DFT results

hybrid DFT (HSE06) predicts that Ni on La's site in hexagonal La2O3 (P-3m1) (charge -2, spin 1/2, about C1 symmetry, nucleus: Ni with 3 O at 1.94 to 2.10 Å and 2 La at 3.00 to 3.02 Å, part of the defect and with the most spin) (remark: transition-metal guests' couplings missed their lab check; the orbital term is left out, and may be large) has a ⁶¹Ni anisotropic hyperfine interaction constant b (A_∥ = a + 2b) of 75.7 MHz.
DD-PBE0 on HSE06 geometries gives the (Zn_{Si} + Ni_{i}) complex in c-silicon (charge -1, spin 1/2, about Cs symmetry, nucleus: Ni with 5 Si at 2.30 to 2.34 Å and 1 Zn at 2.38 Å, part of the defect and with the most spin) (remark: transition-metal guests' couplings missed their lab check; the orbital term is left out, and may be large) a ⁶¹Ni anisotropic hyperfine interaction constant b (A_∥ = a + 2b) of 23.0 MHz.